First-principles data

r2SCAN+rVV10, against HSE06's band edges gives interstitial As in Ga4SbAs3 [P-43m] an acceptor level position above Ev of 0.50 eV and an ionisation energy of the defect's deepest level with respect to the closer band edge of 0.33 eV.
evGW0 predicts that chalcopyrite BeGeP₂ has a calculated bandgap of 1.9 eV.
DFT (r2SCAN) predicts that the (10-14) surface of LiNbO3-type ZnTiO3 [R3c] has a surface energy γ of 1.3 J/m².
DFT (r2SCAN) gives the (111̄) Al₂W₃GeSi₃ surface [C2] a surface energy γ of 2.3 J/m².
r2SCAN+rVV10 predicts that the (0001) Bi₂SrTe₄ surface [R3̄m] has a surface energy γ of 0.1 J/m².
DFT (r2SCAN) predicts that a neutral indium vacancy defect in In₂Ir₃Zr₂ [R3̄m] has a change in net magnetic moment per vacancy of 0.00 μ_B.
DFT (r2SCAN) predicts that CuNiEr₂ [Amm2] has a formation energy of -0.4 eV atom⁻¹.
r2SCAN+rVV10 gives Sc₃LaTe₆ [P2₁/m] a ρ of 5.76 g/cm^3, an energy relative to competing phases of 32 meV/atom and an atomization energy per atom of 4.72 eV atom⁻¹.
r2SCAN+rVV10 gives the (001) Pb₂BrClF₂ surface [P4/nmm] an ionisation potential from a semi-local functional of 7.38 eV and a semilocal electron affinity χ = E_vac − EC of 4.20 eV.
r2SCAN+U predicts that the (111) VY₃O₆ surface [Ia3̄] (on: cation) (remark: with the NH3 split) has an energy change upon NH₃ adsorption on a metal or metalloid ion of -1.05 eV.
DFT (r2SCAN) gives Pt₃U₃Sb₄ [I4̄3d] a max. atomic moment of 2.14 μ_B, a magnetization of 0.00 T and an energy gain of the FM state over the most stable alternative spin configuration of -14 meV per magnetic atom.
hybrid DFT (HSE06) predicts that Hg₂AgBS₄ [Pmn2₁] has a calculated bandgap of 1.6 eV.
DFT (r2SCAN) predicts that Ni₂MgCe₂ [P4/mbm] has an incompressibility of 68 GPa.
DFT-PBEsol gives the (100) Hf₃Ge₂ surface [P4/mbm] an E_vac − EF of 3.8 eV.
r2SCAN+D4 predicts that ordered ZrSe₁.₅S₁.₅ [Pm] has a work function difference ΔΦ between the two faces of a free-standing layer of 0.13 eV.
r2SCAN+rVV10 gives the (110) surface of zinc-blende AlP [F-43m] a surface energy γ of 1.2 J/m².
DFT (r2SCAN) predicts that the (100) GaNi₅Fe₂ surface [Cmmm] has a surface energy γ of 2.2 J/m².
r2SCAN+rVV10 predicts that the (11̄0) Al₈In₃CoSb₁₂ surface [P1] has a surface energy γ of 0.8 J/m².
DFT (r2SCAN) predicts that Ho₂BaO₄ [Pnma] has a formation energy of -3.6 eV atom⁻¹.
r2SCAN+rVV10 predicts that In₂NiCa [Cmcm] has an incompressibility of 67 GPa.
r2SCAN+rVV10 predicts that Cs2HgPdBr6 [I4/mmm] has a total magnetic moment per atom of 0.0 μB per atom.
the study of a defect in DD-RSH-CAM (with r2SCAN+rVV10's lattice and size correction) predicts that interstitial Te in Ag2CdSnTe3S [Cm] has a donor ionisation energy EC − ED calculated with DD-RSH-CAM of 0.82 eV and a distance of the deepest charge transition level from the closer band edge, calculated with DD-RSH-CAM of 0.10 eV.
DFT (r2SCAN) gives a neutral Zn vacancy in Au3Zn [Cmce] (Zn-rich) a formation energy E_f of 0.8 eV.
DFT (r2SCAN) gives the (0001) surface of Zr3O [P6322] (remark: on the Zr side of (0001), next to Zr) a r2SCAN E_act for NH₃_ads dissociation of 0.39 eV, a r2SCAN transition-state energy for NH₃ dissociation of -0.66 eV and an EFS(NH₃ dissociation, adjacent fragments, r²SCAN) of -2.78 eV.
DFT (r2SCAN) gives the (011̄2) Nb₂Ti₃Sr₄O₁₅ surface [R3̄m] a surface energy γ of 1.1 J/m².
DFT (r2SCAN) gives the (14-50) surface of Zr3Pd4 [R-3] a surface energy γ of 1.6 J/m².
r2SCAN+rVV10 gives Tb₄TlSe₃ [I4/mmm] a Wulff shape elongation of 1.05, a flatness of the equilibrium crystal shape of 1, a Wulff area ratio A_{hkl}/A_total for the dominant form of 59 %, a weighted surface energy of the Wulff shape of 0.85 J/m² and a formation energy of a 5 nm nanoparticle of -1.530 eV atom⁻¹.
hybrid DFT (HSE06) gives Tl₂Te₅O₁₃ [P1̄] a calculated bandgap of 3.1 eV.
DFT (r2SCAN) gives the (011) W₃Ta₄Ti surface [Pmmm] a surface energy γ of 3.1 J/m².
hybrid DFT (HSE06) predicts that Bi2O2(SO3) [Pc] has a calculated direct band gap of 4.17 eV and a calculated band gap with SOC of 3.52 eV.
DFT (r2SCAN) gives the (11-20) surface of HfSn15S32 [R-3m] a surface energy γ of 0.4 J/m².
r2SCAN+U, scaled to measurement gives MgCd4S5 [I-4] a photoluminescence (PL) emission energy of divalent manganese from r2SCAN with a Hubbard U correction of 2.27 eV.